Computed values

(Mg, Mo) co-doped monoclinic HfO2 (P21/c) with 6.25% Mg and 6.25% Mo on the cation sites, stress-free, Hf28Mg2Mo2O64 SQS supercell, one configuration by r2SCAN+rVV10 => mean Born effective charge of Mg 2.37 e, mean Born effective charge of Hf 5.18 e, mean Born effective charge of Mo 6.46 e, mean Born effective charge of O -2.54 e